Simulation summary

the reaction Ru(Me-amd)2(CO)2(g) + 4 (CH3)2NNH2(g) → Ru(s) + 4 CH3NCH2(g) + 8 HCN(g) + 2 CO(g) + 11 H2(g), Me-amd: N,N'-dimethylacetamidinate / rev-vdW-DF2 (remark: this method missed its lab check, putting depositions too far uphill) / reaction free energy ΔG(T = 200 °C, p_i = 1 bar for each gas) 0.03 eV
protolytic elimination of H₂ from SiH₂I₂ + CH₃C(O)OH to form SiHI₂OC(CH₃)(O) in the gas phase / ωB97X-D3(BJ) / Si–H interatomic distance for the bond that reacts in the first reactant 1.48 Å / MBO(Si–H) for the reacting bond in the first reactant 0.94 / atomic charge of Si in the first reactant from Hirshfeld population analysis 0.24 e / d(H–O) of the reacting bond in the second reactant 0.97 Å / Mayer bond index for the H-O bond that reacts in the second reactant 0.95
Ge(111) with each topmost Ge atom capped by a single H, band of the bend of GeH bonded to three Ge (8 modes per cell) at the reacting site after the step Ge-H* + SiMe3(NMe2) → Ge-SiMe3* + HNMe2, 1.2 nm² per periodic cell / PBEsol (remark: the product may have lower forms) / harmonic freq. (intensity-weighted avg.) 558 cm⁻¹
GaN, Ptᵢ, charge +3, spin 1/2, about C1 symmetry, nucleus: Ga with 4 N at 1.82 to 2.22 Å, 1 Pt at 2.40 Å and 2 Ga at 2.63 to 2.73 Å, 2.4 Å from the atom with the most spin / HSE06 (remark: this charge is never the stable one) / ⁶⁹Ga quadrupolar coupling constant C_Q -59.2 MHz / asymmetry of the EFG tensor 0.62 / spin-up minus spin-down electron count in the atom's Voronoi cell -0.006 electrons / atomic s spin population ρ_s (PAW sphere) -0.004 electrons / l = 1 component of the spin population in the atom's PAW sphere -0.003 electrons / d-projected spin magnetization within the atom's PAW sphere 0.002 electrons
otherwise pristine InAs(001)-(2×4)β2, reaction PH3(g) + CH3* → PH2* + CH4(g) (exchange with a surface group; the molecule's H atom bonds to the surface group's C atom, and the rest of the molecule stays on the surface) at a surface In atom at the trench's edge, H* on an As next to the site, 2.96 nm² cell / rev-vdW-DF2//r2SCAN+rVV10 (remark: not checked against measurements) / activation energy from the adsorbed state 1.12 eV / ΔE_TS with reactants at infinite separation as reference 0.57 eV / reverse barrier height with respect to the products in their adsorbed state 1.28 eV
Cu on Ni sites at the coincidence-matched bcc Ta(110)/NiAl(110) interface, substituting on the most compressed Ni site, solute coverage 1 atom/0.70 nm², coincidence of 2:3 surface cells, twist angle 0°, in-plane strain in Ta of 0.1% and 0.1% / r2SCAN (remark: not checked against measurements; an idealized interface, with no sites tried inside the Ta) / segregation energy from substitutional solution in the NiAl bulk (negative when the solute is bound) 0.02 eV
the gas-phase ligand exchange TaH2Cl3 + SiH4 → TaH3Cl2 + SiH3Cl / transition-state theory with Eckart tunneling on CCSD(T)//ωB97X-D3(BJ) (remark: not checked against measurements; its basis overbinds saddles with such heavy atoms, so the barrier is probably too low) / log10 of the high-pressure-limit rate constant (cm³ molecule⁻¹ s⁻¹) at 100 °C -24.5 / log10 of the high-pressure-limit rate constant (cm³ molecule⁻¹ s⁻¹) at 200 °C -22.1 / log10 of the high-pressure-limit rate constant (cm³ molecule⁻¹ s⁻¹) at 300 °C -20.6 / log10 of the high-pressure-limit rate constant (cm³ molecule⁻¹ s⁻¹) at 400 °C -19.5
α-cristobalite SiO2(101) with 4.9 single silanols per nm², band of the bend of OH bonded to Si (mixed with the Si-O stretch of OH bonded to Si; motion of the slab's own bonds; the higher in wavenumber of 2 such; 4 modes per cell) at the reacting site before the step O-SiMe3* + AlCl3 → O-AlCl2* + SiMe3Cl (earlier: SiMe3(NMe2) binds at O-H and loses NMe2 as HNMe2), 1.6 nm² cell / PBEsol (remark: not checked against measurements; rough, from few k-points) / per-cell infrared absorption intensity summed over x and y in the surface plane 330 km/mol
cubic Y2O3 (Ia-3), Si on Y's site next to a vacancy of O, charge -1, on the Y site with 6 O at 2.25 to 2.33 Å / r2SCAN / Bader charge on a single Y atom at 4.2 Å from the defect centre 2.20 e / Bader charge on a single O atom at 4.3 Å from the defect centre -1.46 e / Bader charge on a single O atom at 4.7 Å from the defect centre -1.48 e / Bader charge on a single Y atom at 5.0 Å from the defect centre 2.19 e
[Sn(HSO₄)(H₂O)₄]⁺ in aqueous solution, roughly square pyramidal, singlet, ligand bound by 1 sulfuryl O, protonated at sulfuryl O; ligand, in any protonation state: sulfate / B3LYP-D4/C-PCM with 12 explicit outer waters / average bond length between Sn and the ligand's sulfuryl O atoms 2.659 Å / mean bond length ⟨Sn–O_w⟩ 2.429 Å / number of hydrogen bonds donated to outer-sphere water molecules 7 / count of accepted hydrogen bonds from outer-sphere water 3
MgO, B(Mg)–Li(Mg), charge -1, spin 1/2, about Cs symmetry, nucleus: B with 3 O at 1.51 to 1.58 Å, 1 Li at 2.50 Å and 2 Mg at 2.51 Å, part of the defect and with the most spin / HSE06 (remark: in a test radical the isotropic part was over 25% off the all-electron value) / ¹¹B Fermi contact term A_iso 629 MHz / axial part b of the boron-11 hyperfine tensor (where A∥ = a + 2b) 37.8 MHz
ZrHfO₄ (Pc, no. 7), Al(Zr)–Hᵢ, net magnetization 0 μB (q = 0), 1 μB (q = -1) / HSE06 (remark: one charge is never the lowest (negative U); such energies were too low in their lab check) / vertical absorption energy for exciting an electron from the defect at charge -1 to the conduction band 1.33 eV
interstitial O in amorphous In-Ga-Zn oxide (In:Ga:Zn = 3:2:1), at a site where it rests at charge 0 as a peroxide ion, with O bonded to In at 2.28 Å, In at 2.43 Å, In at 2.49 Å, and O bonded to In at 2.14 Å, In at 2.20 Å, In at 2.43 Å, Fermi level at the conduction band minimum, against ½O2 / r2SCAN (remark: a learned potential made the glass; not checked against measurements, and a related check on crystals missed; a single hole may be bound too weakly; one site in one model; a lower form of another sort isn't counted; the holes would rather be in the valence band) / formation energy of the defect in the -1 charge state 0.10 eV
cubic Dy₂O₃, Cr(Dy), Wyckoff 8a site, 6-fold coordinated by O, mean neighbour distance 2.28 Å / DD-RSH-CAM (remark: less sure for a partly filled d or f shell; a charge may not be stable; the carriers may be the host's own; the host's gap may be too wide; this method missed its lab check) / (3+/2+) defect level above the top of the valence band 0.22 eV / (3+/2+) defect level below the bottom of the conduction band 6.51 eV
an O vacancy with added 2 F near the interface of amorphous HfO2 on amorphous InGaZn4O7, 1.8 Å into the amorphous HfO2 from interface 1 / r2SCAN (remark: one site in one model; the defect moves or rebonds away from this site; a lower structure may be missing; not checked against measurements) / E_bind (>0 if bound) with respect to 2 separate F_i at 4.1 Å inside a-HfO₂, E_F at the a-InGaZn₄O₇ valence-band maximum 0.10 eV
Zr–O bond cleavage in Zr(OH)₃-OZr(OH)₃ (a cluster model of ZrO₂) by HF₂⁻ in aqueous solution, 1 M etchant, no further explicit water, pathway beginning with the metal binding the incoming group / r2SCAN-D4/SMD//B3LYP-D4 (remark: this method missed its lab check; includes the metal's uptake of water; the metal may hold too few waters; with so few waters the separated reactants lie too high, so the etchant seems too reactive; forms with a further bridge, which can be much lower, were left out) / Gibbs energy change ΔG for forming the prereaction complex from the separated reactants at 25 °C -6.8 kJ mol⁻¹ / Gibbs free energy difference ΔG at 25 °C of transition state 1 (Zr-F formation accompanied by H transfer) with respect to the sum of the isolated reactants -3.4 kJ mol⁻¹ / ΔG of the first intermediate (bond unbroken, new non-aqua ligand on the metal) vs. separated reactants at 25 °C -56.5 kJ mol⁻¹ / ΔG of TS2 vs. separated reactants (Zr–F formation, 25 °C) -39.4 kJ mol⁻¹ / free energy of intermediate 2, with the bond unbroken and a new non-aqua ligand on the metal centre, relative to the isolated reactants at 25 °C -109.6 kJ mol⁻¹ / free energy of the H-transfer transition state TS3 relative to the isolated reactants at 25 °C -48.1 kJ mol⁻¹